Crystal	Symmetry	System	Functional	Remark	Emission linewidth at 0 K for hole capture by the -2 charge state [eV]
monoclinic HfO₂	P2₁/c	gold on the hafnium site (Au_Hf), total spin moment of 0 μB in the -1 charge state and 1 μB in the -2 charge state	r²SCAN	the host also self-traps holes; such values missed their lab check	0.53